Computed values

DFT (PBE) predicts that MgO2Zn (Pmn2_1, no. 31) (+1.6% biaxial strain in (001), no Poisson relaxation) has a lowest q = 0 optical phonon frequency ν_opt (minus sign if imaginary) of 113.8 cm-1, a direction-averaged optical dielectric constant of 3.781 and a mean long-wavelength refractive index of 1.944.
DFT-LDA gives Ru2Si2Y (I4/mmm, no. 139) (8 GPa) a DOS within ~0.2 eV of E_F of 0.502 states/eV per atom.
DFT (PBE) gives LaO6ScY2 (P3m1, no. 156) an E_form of -3.39 eV per atom.
MACE-MPA-0+D3(BJ) (machine-learned potential) gives Ge2O8PbSi (Cmmm, no. 65) a B_0 of 201 GPa.
DFT-LDA predicts that chromium(III) telluride (R-3, no. 148) has a lowest q = 0 optical phonon frequency ν_opt (minus sign if imaginary) of 44.87 cm-1.
MS2 gives Br3Cl3Cs2Sn2 (Pmm2, no. 25) an electron band mass of 0.25 m0.
revPBE predicts that C2GeLa6Zn (P4/mmm, no. 123) has a DOS within ~0.2 eV of E_F of 0.936 states/eV per atom.
MACE-MPA-0 (machine-learned potential) gives HfSe8TiZr2 (C222, no. 21) a volume of 26.7 Å³/atom.
PW91 predicts that BGaP2 (P3m1, no. 156) has a calculated band gap of 0.34 eV.
r2SCAN meta-GGA gives GePdPtSi (Pmc2_1, no. 26) a volume of 15.6 Å³/atom.
PET-OMat-S (machine-learned potential) gives MoVN2 (Pmm2) a lowest q = 0 optical phonon frequency ν_opt (minus sign if imaginary) of 224.1 cm-1.
DFT-LDA gives α-silicon nitride (P31c, no. 159) a hole eff. mass (directional harmonic avg.) of 1.410 m0.
DFT (PBEsol) gives BeKN (Cmce, no. 64) (remark: without LO-TO splitting) a highest phonon wavenumber at q = 0 (without LO–TO splitting) of 892 cm-1.
DFT (PBE) gives 3R-copper aluminum oxide a calculated band gap of 0.40 eV.
PET-OMat-S+D3(BJ) (machine-learned potential) gives zinc-blende cadmium telluride (F-43m, no. 216) (+3.6% [001] uniaxial strain, lateral dimensions fixed) a lowest q = 0 optical phonon frequency ν_opt (minus sign if imaginary) of 131.4 cm-1.
PBE+D3(BJ) predicts that cinnabar-type mercury selenide (P3_221, no. 154) (+2.25% biaxial strain parallel to (0001)) (remark: doubtful) has an average distance from each atom to its closest neighbor of 2.545 angstrom, a min. Hg–1NN distance of 2.545 angstrom, a longest Hg bond length in the first coordination shell of 2.545 angstrom and a lattice strain Δd/d_0 of the (0001) planes of -1.746 %.
r2SCAN meta-GGA predicts that AsScTaZn (Pmmn, no. 59) has a volume of 18.7 Å³/atom.
DFT (PBEsol) gives GeSiC2 (R3m) (+1% biaxial strain in the (11-20) plane, other dimensions held) an average distance from each atom to its closest neighbor of 1.917 angstrom, a min. Ge–1NN distance of 1.957 angstrom and a longest Ge bond length in the first coordination shell of 2.007 angstrom.
PET-MAD-S 1.6 (machine-learned potential) predicts that NbV3C2N2 (Pmm2) has an E_form of -0.86 eV per atom.
r2SCAN meta-GGA gives Al2N5Sc3 (Immm, no. 71) (remark: doubtful) an electron band mass of 0.38 m0.
LAK predicts that Pb3CdTe4 (R-3m) (remark: doubtful: it includes the strain energy of another functional's geometry) has an E_form of -0.39 eV per atom.
DFT (PBE) predicts that Al5AsP4 (Imm2, no. 44) (remark: without LO-TO splitting) has a highest phonon wavenumber at q = 0 (without LO–TO splitting) of 436 cm-1.
HSE06 hybrid DFT gives tantalum pentoxide (Cmcm, no. 63) a calculated band gap of 4.56 eV. As measured, Ta2O5 (phase not stated) has a band gap of 4.0 eV (approximate).
DFT (PBE) gives galena (lead sulfide) (Fm-3m, no. 225) a calculated smallest direct gap of 0.303 eV. Experimentally, it has a smallest direct gap of 0.41 eV (rocksalt, 300 K, direct).
r2SCAN meta-GGA gives Nb3O8V (Cmmm, no. 65) (+2.4% [001] uniaxial strain, lateral dimensions fixed) an average distance from each atom to its closest neighbor of 2.013 angstrom, a min. V–1NN distance of 2.006 angstrom and a longest V bond length in the first coordination shell of 2.108 angstrom.
DFT (PBE) gives Cs5RbI6 (P2/m) an E_form of -1.64 eV per atom.
PET-OMat-S (machine-learned potential) predicts that Al4AsP3 (P-43m, no. 215) has an E_form of -0.59 eV per atom.
PW91 predicts that Ag5CuIn2 (Pmm2, no. 25) has an E_form of 0.00 eV per atom.
DFT (PBEsol) predicts that Hg2Th (P6_3/mmc, no. 194) has a B_0 of 91 GPa.
DFT (PBE) predicts that LaNaO6SrTe (F-43m, no. 216) (remark: doubtful) has a hole eff. mass (directional harmonic avg.) of 1.319 m0.
MACE-MPA-0 (machine-learned potential) predicts that Y2PCl3 (P4/mmm) has an E_form of -1.88 eV per atom.
AM05 gives Al2AsSrZn (P3m1, no. 156) a calculated band gap of 0.00 eV.